tetragonal Nb$_2$AuSn (P4/mmm, no. 123)
functional: DFT-r2SCAN
product of resistivity and electron mean free path along the least favourable axis: 20.8 ×10⁻¹⁶ Ω m²

orthorhombic VPd$_2$ (Immm, no. 71)
functional: DFT-r2SCAN
product of resistivity and electron mean free path along the least favourable axis: 16.2 ×10⁻¹⁶ Ω m²